Calculated properties

Q: What does RPBE//rev-vdW-DF2 give for the reaction Ru(Cp)* + H* → Ru* + CpH* on Ru(10-11) (remark: this method puts whole depositions too far uphill)?
A: The reaction energy with each species adsorbed separately is 1.11 eV.

Task: estimate the r2SCAN+rVV10 result for an O atom (in Cl2HOSi; bonded to H and Si; donating an H bond to O) of the adsorbed product of the step O-SiCl3* + H2O → O-SiCl2(OH)* + HCl (earlier: SiCl4 binds at O-H and loses Cl as HCl) on amorphous SiO₂ with 4.1 OH groups/nm² (adsorbed at an areal density of 0.69/nm²) (remark: one small patch, and a learned potential made the glass; the surface is metastable, as it has a lower form; the product may have lower forms).
Answer: bonded O–H distance 0.98 Å, bonded O–Si distance 1.60 Å, H···O distance of the donated hydrogen bond 1.82 Å and vertical distance above the highest heavy atom of the adsorbate-free surface 0.9 Å